formula  space group  theory  bulk modulus B_0 [GPa]
CuAgSrBaO4  Pmmm  SevenNet-0 (machine-learned potential)  79